First-principles data

TiC in Fm$\bar{3}$m, #225, S at a vacancy trap on the Ti sublattice, S next to 5 Ti and 6 C, host C displaced off the lattice sites by r²SCAN -> nearest S–Ti separation 2.29 Å, nearest S–C separation 2.59 Å, S offset from the closest perfect-lattice C position (a vacancy) 0.00 Å, separation between the sulfur atom and the closest vacant titanium lattice site 2.2 Å